- H:Si(111) surface, reaction GeH2(g) + H* → GeH3* (insertion in a surface bond) at a surface Si atom, 1.15 nm² cell: r²SCAN+rVV10 d_Ge–Si (newly formed bond, final state) 2.38 angstrom, d_Ge–H (newly formed bond, final state) 1.53 angstrom